[r²SCAN+rVV10] orthorhombic USI3 (Imma): volume = 41 Å^3/atom
[r²SCAN] orthorhombic Ga4Ru3Ni (Pmmm): volume = 13 Å^3/atom